Computed values

With DFT-HSE06, we obtain for interstitial H in zinc-blende ZnSe (F-43m) a nearest-neighbor H-Se distance (charge state +1) of 1.47 Å and a nearest-neighbor H-Zn distance (charge state -1) of 1.73 Å.